At the HISS level, a regular Si-Si bond with added H near the interface of SiO₂ on Si₀.₇₅Ge₀.₂₅(001) strained to Si (Si₀.₇₅Ge₀.₂₅ side of interface 1, d = 1.6 Å) (remark: one site in one model; shallow levels aren't counted; its depth differs with its charge) shows a lowest-energy charge state with the Fermi level at the Si₀.₇₅Ge₀.₂₅ valence band edge of 1 e and a thermodynamically stable charge state at EF = E_CBM in Si₀.₇₅Ge₀.₂₅ of -1 e.